Simulation summary

Calculations on Mg3CdZn2Te3S3 (Pm) with TM (remark: doubtful: it includes the strain energy of another functional's geometry) yield a ΔHf of -0.78 eV atom⁻¹. Calculations on a sheet of VMoNbS6 with r2SCAN yield a conduction band minimum below the vacuum level of 5.94 eV. With PBEsol, we obtain for a Pd-on-Si substitution in zircon-type ZrSiO4 (on 1 of 6 sublattice sites) (remark: doubtful: two programs disagree under PBEsol) a substitution energy E_sub of 10.52 eV. With r2SCAN+rVV10, we obtain for an As-on-Al substitution (next to 9 Al and 5 Ru) in Ru2Al3 (I4/mmm) (on 1 of 27 sublattice sites) a near-Fermi-level density of states (DOS, window half-width ≈ 0.4 eV) of 0.268 states/eV per atom. With vdW-DF3-opt2, we obtain for a sheet of MgZnBi (C2/m) (3 layers) a near-Fermi-level density of states (DOS, window half-width ≈ 0.2 eV) of 0.251 states/eV per atom. With HSE06, we obtain for Pb substituting for Sn (11-fold site) in SrSn4 (C2/c) (1 in 24) a substitution energy E_sub of -0.04 eV. With HSE06, we obtain for a neutral vacancy on the Sc sublattice in ScAg2GaS4 (I-4) (cell size N_atoms = 32) a calculated maximum bandgap in the neighbourhood of the Fermi energy of 2.496 eV and a calculated highest occupied to lowest unoccupied eigenvalue gap of 0.000 eV. Calculations on Mg3Zn3Se4O2 (R32) with MACE-MPA-0+D3(BJ) (machine-learned potential) yield a highest phonon frequency at q = 0 for the cell used in the calculation of 464.9 cm⁻¹. With vdW-DF2, we obtain for an Au-on-Mg substitution (site 3 of 3) in Ba2Mg4Sn3Ge (C222) (on 1 of 12 sublattice sites) (remark: doubtful: it includes the strain energy of another functional's geometry) a substitution energy E_sub of 0.25 eV. Calculations on a S-on-Se substitution (next to 1 Ir and 2 Sn) in IrSnSe4 (C2/m) (on 1 of 24 sublattice sites) with optB88-vdW (remark: doubtful: it includes the strain energy of another functional's geometry) yield a substitution energy E_sub of -0.32 eV. Calculations on Fe5Ga (C2/m) with PBEsol+DMFT yield a largest long-lived d-shell local moment in the paramagnetic state of 2.227 Bohr magnetons and a highest instantaneous on-site magnetic moment of the d electrons of 2.564 Bohr magnetons. With r2SCAN, we obtain for the (1 1 0) Cs2CrF6 surface (Fm-3m) (6.3 Å thick) (remark: doubtful: the cells may differ in a second way, such as a distortion that only some of them made, so their differences needn't come from the stated change) a mean nearest-neighbor separation of 2.088 angstrom and a minimum interatomic distance of 1.788 angstrom. With HSE06, we obtain for Ca3FeN3 (Cmcm) a maximum local spin moment of 2.384 Bohr magnetons. With HSE06, we obtain for Se substituting for Br in KSrBr3 (R-3) (4.17% Se) a calculated maximum bandgap in the neighbourhood of the Fermi energy of 2.858 eV, a calculated highest occupied to lowest unoccupied eigenvalue gap of 1.925 eV, a total spin magnetic moment of the cell of 1 Bohr magnetons and a maximum local spin moment of 0.774 Bohr magnetons. Calculations on In substituting for Mg in MgZrRh (P4/nmm) (1 in 18) with r2SCAN yield a unit-cell parameter a of 3.266 angstrom, a c lattice constant of 10.23 angstrom, an average distance from the dopant site to its 14 nearest neighbors of 3.077 angstrom and a relative change in volume per atom of -0.047 %. With r2SCAN, we obtain for CsRbRuCl4Br2 (I-4m2) a net magnetic moment μ of 0.22 μ_B/atom. With PBEsol, we obtain for Hg substituting for Cu in AgCu2Cl4 (P-42m) (1 in 8) (remark: doubtful) a total spin magnetic moment of the cell of 1.852 Bohr magnetons. With HSE06, we obtain for the (110) surface of CdSbSe2I (C2/m) (7.9 Å film) a surface energy per unit area of 0.10 J m⁻². With PBEsol, we obtain for a neutral interstitial H atom in La6SiP2Se3 (C2/m) (vs. pure elements, 36 atoms/cell) an E_form of -0.26 eV. Calculations on CdSnS2 (P63mc) with r2SCAN+SOC (remark: doubtful: it includes the strain energy of another functional's geometry) yield a ΔHf of -0.53 eV atom⁻¹. Calculations on MoPt5Cu4 (P4/mmm) with EAM (force field) (remark: without LO-TO splitting) yield an ω_max(Γ) of 234 cm⁻¹. With optB88-vdW, we obtain for the (010) surface of IrRhAl4 (C2/m) (7.1 Å film) a WF of 4.70 eV. With r2SCAN+SOC, we obtain for the (0 1 0) V5Ru6Zn surface (Cmmm) (6.3 Å thick) a surface energy per unit area of 2.94 J m⁻². Calculations on the (1 0 0) HfCo4As2 surface (P42/mnm) (10.4 Å thick) with HSE06 (remark: doubtful) yield a WF of 4.61 eV.